Relaxed structures from a DFT study of interstitial Ti at the perfect screw dislocation in Si (Fd-3m)

They can include metastable forms and reference structures, such as a clean host or a free molecule. Learned potentials proposed many of the starting structures, and made any amorphous part.

The defect in the dipole's cell (Si576Ti, charge +1, net moment 3 μB), relaxed in r2SCAN:
577
Lattice="20.3435 -18.8596 1.9249 19.8426 18.8596 -1.9245 0 0 15.3992" pbc="T T T"
Si 28.888 9.814 -0.951
Si 13.283 8.969 -0.693
Si 26.655 9.068 -0.736
Si 13.277 6.612 -0.627
Si 15.503 9.772 -0.553
Si 24.412 13.009 -0.574
Si 17.76 5.875 -0.46
Si 24.433 5.923 -0.529
Si 19.972 9.039 -0.492
Si 22.193 9.844 -0.533
Si 15.505 12.13 -0.522
Si 22.189 12.203 -0.483
Si 19.978 6.683 -0.448
Si 17.723 12.932 -0.445
Si 17.787 3.522 -0.318
Si 17.706 15.287 -0.313
Si 19.916 16.104 -0.291
Si 13.568 -0.453 0.05
Si 15.732 0.364 -0.028
Si 39.067 0.386 0.01
Si 19.855 18.455 -0.044
Si 5.599 0.441 0.081
Si 24.646 -3.502 0.398
Si 13.503 -2.812 0.361
Si 28.797 0.532 0.39
Si 5.489 2.786 0.359
Si 34.536 3.484 0.4
Si 26.869 -2.691 0.541
Si 11.318 -3.703 0.645
Si 32.321 2.661 0.551
Si 7.72 3.51 0.608
Si 11.306 -6.022 0.721
Si 7.712 5.886 0.703
Si 29.145 -6.661 0.835
Si 30.006 6.688 0.869
Si 30.017 9.043 0.933
Si 9.054 -6.686 1.046
Si 9.926 6.655 1.048
Si 9.925 9.02 0.967
Si 31.354 -5.872 1.169
Si 31.346 -3.486 1.249
Si 27.757 6.005 1.172
Si 12.158 9.771 1.183
Si 25.544 9.847 1.237
Si 12.202 2.678 1.35
Si 27.703 3.685 1.256
Si 14.407 5.845 1.344
Si 25.545 12.212 1.3
Si 6.764 -2.665 1.38
Si 16.63 6.645 1.439
Si 23.319 6.707 1.407
Si 16.625 9.001 1.387
Si 23.316 9.064 1.374
Si 18.846 9.805 1.432
Si 14.38 12.914 1.388
Si 4.546 -3.488 1.501
Si 33.585 -2.792 1.524
Si 14.422 3.487 1.492
Si 21.1 5.903 1.484
Si 18.84 12.16 1.474
Si 21.057 12.967 1.465
Si 10.285 -0.55 1.603
Si 18.907 2.735 1.641
Si 25.533 2.79 1.551
Si 21.116 3.547 1.621
Si 21.031 15.32 1.605
Si 33.5 -0.449 1.825
Si 23.329 -0.384 1.923
Si 2.201 0.416 1.907
Si 12.404 0.354 1.884
Si 18.984 0.385 1.906
Si 25.494 0.432 1.853
Si 35.718 0.364 1.919
Si 16.778 -0.432 1.956
Si 6.678 -0.34 2.028
Si 19.169 -16.123 2.186
Si 21.378 -15.305 2.204
Si 21.276 -3.541 2.21
Si 16.83 -2.784 2.187
Si 21.352 -12.95 2.334
Si 19.088 -6.699 2.339
Si 21.306 -5.894 2.35
Si 14.618 -3.588 2.292
Si 23.486 -2.725 2.256
Si 35.668 2.707 2.27
Si 4.366 3.575 2.286
Si 16.889 -12.215 2.377
Si 23.569 -12.147 2.409
Si 16.878 -9.858 2.426
Si 23.567 -9.789 2.441
Si 19.1 -9.055 2.383
Si 14.631 -5.943 2.422
Si 14.666 -13.016 2.473
Si 25.79 -6.626 2.514
Si 10.154 -2.774 2.513
Si 12.413 -9.087 2.629
Si 25.786 -8.982 2.578
Si 12.416 -6.739 2.633
Si 28.04 -3.492 2.583
Si 31.155 3.489 2.579
Si 28.026 -5.86 2.701
Si 8.814 2.868 2.655
Si 31.154 5.853 2.707
Si 8.711 0.562 2.932
Si 28.778 0.56 2.88
Si 28.888 9.836 2.91
Si 7.934 -5.868 3.038
Si 11.058 5.85 3.041
Si 32.504 -6.733 3.093
Si 28.898 2.873 3.078
Si 26.658 9.079 3.144
Si 7.946 -3.498 3.156
Si 30.248 -2.762 3.213
Si 11.061 3.484 3.183
Si 13.282 6.637 3.227
Si 26.652 6.723 3.155
Si 13.276 9 3.158
Si 24.431 5.935 3.332
Si 15.503 9.778 3.295
Si 22.19 9.838 3.314
Si 15.499 12.134 3.323
Si 24.409 12.997 3.264
Si 34.714 -3.59 3.44
Si 17.754 5.869 3.388
Si 19.973 6.677 3.398
Si 19.969 9.033 3.355
Si 22.187 12.194 3.363
Si 17.718 12.938 3.406
Si 36.927 -2.786 3.549
Si 3.397 -2.72 3.483
Si 15.559 2.699 3.475
Si 17.774 3.513 3.528
Si 24.432 3.582 3.47
Si 17.697 15.294 3.537
Si 22.228 2.767 3.571
Si 19.908 16.106 3.563
Si 26.745 -0.344 3.739
Si 3.244 -0.38 3.822
Si 36.888 -0.433 3.788
Si 15.603 0.356 3.831
Si 22.281 0.417 3.833
Si 39.092 0.384 3.838
Si 19.839 18.455 3.832
Si 13.378 -0.459 3.932
Si 20.093 -0.404 3.86
Si 5.409 0.435 3.9
Si 32.501 0.361 3.861
Si 22.5 -16.094 4.103
Si 18.041 -15.341 4.142
Si 17.949 -3.57 4.127
Si 20.159 -2.755 4.105
Si 24.63 -3.491 4.243
Si 13.489 -2.803 4.21
Si 30.385 -0.55 4.151
Si 5.476 2.794 4.21
Si 18.013 -12.986 4.28
Si 24.689 -12.931 4.336
Si 20.232 -12.178 4.269
Si 20.222 -9.822 4.31
Si 15.755 -6.725 4.334
Si 22.436 -6.659 4.299
Si 17.973 -5.924 4.258
Si 34.526 3.491 4.253
Si 13.541 -12.238 4.442
Si 15.759 -9.082 4.367
Si 22.444 -9.018 4.351
Si 24.658 -5.852 4.395
Si 26.848 -2.67 4.36
Si 32.306 2.683 4.405
Si 26.911 -12.15 4.506
Si 13.54 -9.885 4.505
Si 26.911 -9.795 4.518
Si 11.258 -3.525 4.46
Si 7.66 3.685 4.495
Si 11.265 -5.899 4.558
Si 7.67 6.003 4.569
Si 29.146 -6.686 4.689
Si 30.018 6.656 4.696
Si 29.139 -9.044 4.763
Si 9.929 9.023 4.819
Si 30.02 9.019 4.77
Si 9.049 -6.662 4.908
Si 9.922 6.665 4.894
Si 31.398 -6.022 5.01
Si 27.797 5.902 5.032
Si 31.414 -3.702 5.075
Si 27.794 3.535 5.108
Si 12.159 9.77 5.062
Si 25.527 9.875 5.089
Si 6.774 -2.698 5.2
Si 12.213 2.649 5.228
Si 14.406 5.835 5.192
Si 16.625 9 5.236
Si 23.309 9.069 5.227
Si 25.53 12.228 5.156
Si 14.385 12.903 5.246
Si 4.553 -3.505 5.338
Si 14.431 3.471 5.347
Si 21.091 5.908 5.334
Si 16.629 6.641 5.29
Si 23.308 6.714 5.26
Si 18.848 9.804 5.28
Si 18.844 12.161 5.32
Si 21.064 12.97 5.313
Si 33.599 -2.817 5.371
Si 25.57 2.79 5.386
Si 21.042 15.326 5.45
Si 8.691 0.532 5.453
Si 18.897 2.736 5.488
Si 21.105 3.554 5.469
Si 33.671 -0.46 5.683
Si 6.573 -0.374 5.733
Si 18.962 0.385 5.732
Si 25.659 0.445 5.667
Si 16.774 -0.435 5.759
Si 23.442 -0.374 5.766
Si 2.202 0.413 5.808
Si 35.834 0.359 5.768
Si 12.3 0.324 5.878
Si 19.173 -16.125 6.027
Si 21.383 -15.314 6.049
Si 16.822 -2.785 6.028
Si 14.613 -3.594 6.136
Si 21.283 -3.532 6.064
Si 23.498 -2.717 6.113
Si 35.683 2.699 6.105
Si 4.363 3.573 6.141
Si 21.356 -12.958 6.182
Si 16.887 -12.21 6.228
Si 19.101 -9.05 6.235
Si 19.091 -6.694 6.193
Si 21.311 -5.888 6.201
Si 14.666 -13.013 6.329
Si 23.575 -12.155 6.259
Si 16.879 -9.853 6.278
Si 23.565 -9.8 6.29
Si 14.631 -5.948 6.263
Si 12.408 -9.087 6.448
Si 25.792 -9.018 6.421
Si 12.408 -6.731 6.435
Si 25.783 -6.656 6.356
Si 28.002 -3.509 6.397
Si 8.822 2.754 6.362
Si 31.133 3.486 6.445
Si 28.008 -5.874 6.541
Si 10.164 -2.883 6.507
Si 31.14 5.853 6.56
Si 30.366 -0.587 6.654
Si 10.267 -0.577 6.783
Si 28.891 9.812 6.751
Si 7.917 -5.862 6.9
Si 30.249 -2.894 6.913
Si 11.041 5.846 6.886
Si 32.507 -6.738 6.991
Si 7.917 -3.496 7.037
Si 28.916 2.775 7.034
Si 11.029 3.478 7.006
Si 26.644 6.736 6.956
Si 13.284 8.966 7.008
Si 26.653 9.082 6.968
Si 13.278 6.611 7.074
Si 15.504 9.77 7.147
Si 24.411 13.008 7.128
Si 17.76 5.877 7.241
Si 24.431 5.932 7.173
Si 19.971 9.04 7.209
Si 22.192 9.845 7.168
Si 15.506 12.127 7.177
Si 22.188 12.203 7.218
Si 34.717 -3.605 7.289
Si 3.417 -2.722 7.325
Si 15.577 2.707 7.335
Si 24.438 3.578 7.301
Si 19.978 6.684 7.253
Si 17.724 12.93 7.255
Si 36.924 -2.79 7.409
Si 22.228 2.768 7.406
Si 17.787 3.523 7.385
Si 17.706 15.285 7.384
Si 19.916 16.102 7.408
Si 32.397 0.31 7.551
Si 22.273 0.415 7.64
Si 3.376 -0.378 7.681
Si 20.07 -0.404 7.689
Si 26.645 -0.374 7.7
Si 36.88 -0.441 7.679
Si 15.733 0.365 7.674
Si 39.068 0.383 7.71
Si 19.856 18.454 7.656
Si 13.569 -0.453 7.751
Si 5.6 0.44 7.781
Si 28.761 0.559 7.916
Si 22.496 -16.093 7.961
Si 18.049 -15.339 7.984
Si 17.939 -3.565 7.974
Si 20.15 -2.754 7.951
Si 18.017 -12.985 8.125
Si 20.234 -12.179 8.114
Si 22.434 -6.665 8.149
Si 17.965 -5.921 8.108
Si 24.635 -3.508 8.094
Si 13.503 -2.812 8.061
Si 5.489 2.785 8.059
Si 34.53 3.469 8.085
Si 24.691 -12.931 8.195
Si 20.223 -9.824 8.157
Si 15.753 -9.081 8.218
Si 22.444 -9.021 8.199
Si 15.745 -6.724 8.186
Si 24.657 -5.866 8.24
Si 26.856 -2.699 8.225
Si 32.318 2.625 8.213
Si 13.528 -12.227 8.291
Si 11.319 -3.702 8.346
Si 7.72 3.509 8.308
Si 26.905 -12.132 8.405
Si 13.525 -9.864 8.352
Si 26.907 -9.782 8.396
Si 11.306 -6.021 8.421
Si 7.711 5.884 8.403
Si 29.141 -6.679 8.533
Si 29.143 -9.042 8.615
Si 30.021 6.662 8.555
Si 30.024 9.025 8.629
Si 9.056 -6.687 8.748
Si 9.925 6.653 8.75
Si 9.925 9.017 8.67
Si 31.362 -5.929 8.871
Si 31.367 -3.562 8.931
Si 27.711 3.708 8.869
Si 27.76 6.026 8.87
Si 12.161 9.76 8.891
Si 25.544 9.849 8.943
Si 14.407 5.846 9.046
Si 25.545 12.214 9.004
Si 6.763 -2.664 9.08
Si 12.202 2.678 9.05
Si 16.63 6.645 9.14
Si 23.32 6.709 9.11
Si 16.625 9.001 9.089
Si 23.316 9.066 9.076
Si 18.845 9.806 9.133
Si 14.383 12.907 9.091
Si 4.546 -3.488 9.201
Si 33.592 -2.829 9.216
Si 25.543 2.793 9.234
Si 14.421 3.488 9.194
Si 21.101 5.904 9.186
Si 18.839 12.161 9.175
Si 21.057 12.967 9.166
Si 10.285 -0.55 9.304
Si 18.913 2.735 9.343
Si 21.125 3.548 9.323
Si 21.031 15.321 9.305
Si 33.487 -0.49 9.474
Si 25.488 0.436 9.538
Si 23.324 -0.382 9.619
Si 35.709 0.347 9.609
Si 2.202 0.415 9.607
Si 12.403 0.354 9.584
Si 18.984 0.385 9.61
Si 16.778 -0.431 9.658
Si 6.678 -0.339 9.729
Si 19.17 -16.125 9.875
Si 21.378 -15.306 9.9
Si 21.274 -3.541 9.909
Si 16.83 -2.785 9.888
Si 35.685 2.694 9.941
Si 21.35 -12.952 10.033
Si 19.087 -6.701 10.039
Si 21.305 -5.895 10.049
Si 14.618 -3.59 9.992
Si 23.484 -2.724 9.954
Si 4.365 3.575 9.985
Si 16.884 -12.221 10.074
Si 23.568 -12.149 10.108
Si 16.875 -9.863 10.125
Si 23.564 -9.792 10.14
Si 19.097 -9.058 10.082
Si 14.631 -5.945 10.122
Si 14.66 -13.028 10.165
Si 25.783 -6.635 10.212
Si 10.154 -2.773 10.213
Si 12.414 -9.092 10.325
Si 25.784 -8.989 10.277
Si 12.416 -6.742 10.333
Si 28.007 -3.517 10.268
Si 31.156 3.446 10.25
Si 28.021 -5.881 10.398
Si 28.753 0.506 10.403
Si 8.814 2.868 10.355
Si 31.147 5.825 10.413
Si 8.711 0.562 10.633
Si 28.891 9.83 10.603
Si 7.934 -5.867 10.738
Si 28.817 2.881 10.715
Si 11.058 5.85 10.743
Si 32.511 -6.749 10.806
Si 26.662 9.073 10.847
Si 7.946 -3.498 10.856
Si 30.238 -2.877 10.875
Si 11.06 3.484 10.884
Si 13.282 6.636 10.931
Si 26.658 6.713 10.862
Si 13.277 8.999 10.866
Si 24.435 5.931 11.034
Si 15.504 9.78 10.998
Si 22.19 9.838 11.015
Si 15.499 12.136 11.03
Si 24.408 12.998 10.966
Si 34.721 -3.597 11.142
Si 17.754 5.869 11.088
Si 19.973 6.677 11.099
Si 19.969 9.033 11.056
Si 22.187 12.195 11.064
Si 17.718 12.939 11.108
Si 36.932 -2.79 11.249
Si 3.397 -2.719 11.183
Si 15.561 2.698 11.175
Si 17.776 3.513 11.227
Si 24.456 3.578 11.171
Si 17.698 15.295 11.241
Si 22.244 2.766 11.271
Si 19.908 16.107 11.264
Si 26.754 -0.356 11.404
Si 3.244 -0.379 11.522
Si 36.883 -0.437 11.485
Si 32.542 0.326 11.523
Si 15.603 0.356 11.532
Si 22.292 0.416 11.539
Si 39.089 0.383 11.535
Si 19.837 18.457 11.531
Si 13.378 -0.46 11.632
Si 20.101 -0.404 11.563
Si 5.409 0.437 11.6
Si 30.385 -0.659 11.666
Si 22.5 -16.094 11.801
Si 18.053 -15.345 11.834
Si 17.949 -3.571 11.827
Si 20.161 -2.756 11.806
Si 24.629 -3.489 11.941
Si 13.489 -2.804 11.91
Si 5.476 2.795 11.911
Si 34.624 3.514 11.946
Si 18.011 -12.988 11.977
Si 24.69 -12.931 12.036
Si 20.232 -12.18 11.968
Si 20.222 -9.822 12.009
Si 15.753 -6.73 12.034
Si 22.436 -6.659 11.999
Si 17.971 -5.927 11.958
Si 32.444 2.683 12.044
Si 13.535 -12.253 12.136
Si 15.755 -9.089 12.066
Si 22.444 -9.018 12.051
Si 24.659 -5.851 12.094
Si 26.851 -2.676 12.059
Si 26.912 -12.149 12.207
Si 13.534 -9.895 12.204
Si 26.911 -9.794 12.219
Si 11.258 -3.526 12.159
Si 7.66 3.686 12.195
Si 11.265 -5.901 12.257
Si 7.671 6.005 12.269
Si 29.146 -6.684 12.393
Ti 30.199 1.712 12.448
Si 30.019 6.655 12.392
Si 29.14 -9.043 12.465
Si 9.929 9.028 12.521
Si 30.017 9.018 12.467
Si 9.05 -6.667 12.604
Si 9.922 6.669 12.595
Si 31.398 -6.019 12.715
Si 27.812 5.874 12.731
Si 31.423 -3.696 12.788
Si 27.789 3.494 12.835
Si 12.157 9.781 12.766
Si 25.529 9.871 12.789
Si 6.773 -2.697 12.9
Si 12.213 2.649 12.928
Si 14.407 5.833 12.893
Si 16.626 8.999 12.937
Si 23.311 9.066 12.926
Si 25.531 12.225 12.855
Si 4.552 -3.504 13.039
Si 14.431 3.47 13.047
Si 21.092 5.906 13.034
Si 16.629 6.641 12.99
Si 23.31 6.709 12.96
Si 18.848 9.805 12.981
Si 18.844 12.162 13.021
Si 14.383 12.914 12.95
Si 21.064 12.971 13.013
Si 33.61 -2.814 13.073
Si 25.566 2.771 13.106
Si 8.691 0.532 13.153
Si 18.901 2.735 13.185
Si 21.111 3.551 13.167
Si 21.042 15.327 13.15
Si 33.663 -0.458 13.403
Si 6.573 -0.372 13.433
Si 18.965 0.384 13.433
Si 25.698 0.431 13.371
Si 16.776 -0.436 13.459
Si 23.466 -0.377 13.467
Si 2.2 0.415 13.506
Si 35.834 0.354 13.467
Si 12.3 0.323 13.578
Si 19.175 -16.127 13.726
Si 21.385 -15.313 13.748
Si 16.823 -2.786 13.727
Si 14.613 -3.595 13.836
Si 21.288 -3.531 13.764
Si 23.504 -2.718 13.817
Si 35.698 2.692 13.831
Si 4.362 3.575 13.841
Si 21.358 -12.957 13.882
Si 16.893 -12.206 13.928
Si 19.102 -9.049 13.935
Si 19.093 -6.693 13.893
Si 21.313 -5.887 13.902
Si 14.665 -12.993 14.031
Si 23.577 -12.152 13.958
Si 16.88 -9.85 13.978
Si 23.569 -9.795 13.989
Si 14.63 -5.95 13.962
Si 12.406 -9.091 14.147
Si 25.796 -9.009 14.121
Si 12.407 -6.733 14.134
Si 25.79 -6.644 14.057
Si 28.011 -3.48 14.099
Si 8.823 2.755 14.061
Si 28.016 -5.853 14.242
Si 10.163 -2.883 14.205
Si 31.093 3.549 14.238
Si 31.127 5.899 14.278
Si 30.377 -0.467 14.4
Si 10.266 -0.578 14.482
Si 7.917 -5.863 14.596
Si 30.255 -2.809 14.586
Si 11.041 5.847 14.585
Si 32.502 -6.721 14.703
Si 7.916 -3.497 14.735
Si 11.029 3.479 14.705
Si 26.65 6.716 14.656
Si 28.917 2.733 14.822
Si 34.715 -3.592 15.003
Si 3.416 -2.72 15.025
Si 15.577 2.705 15.033
Si 24.432 3.568 15.014
Si 36.925 -2.785 15.112
Si 22.223 2.763 15.109
Si 32.421 0.349 15.286
Si 22.285 0.412 15.339
Si 3.375 -0.377 15.38
Si 20.078 -0.405 15.386
Si 26.681 -0.364 15.425
Si 36.878 -0.436 15.385
Si 22.495 -16.091 15.663
Si 18.06 -15.338 15.689
Si 17.941 -3.564 15.674
Si 20.152 -2.754 15.651
Si 18.018 -12.983 15.828
Si 20.237 -12.178 15.814
Si 22.438 -6.662 15.849
Si 17.966 -5.92 15.807
Si 24.693 -12.928 15.895
Si 20.226 -9.822 15.857
Si 15.754 -9.078 15.918
Si 22.447 -9.018 15.899
Si 15.746 -6.722 15.885
Si 24.662 -5.86 15.942
Si 13.529 -12.221 16.001
Si 26.907 -12.126 16.104
Si 13.525 -9.857 16.054
Si 26.91 -9.774 16.096
Si 29.145 -9.027 16.315
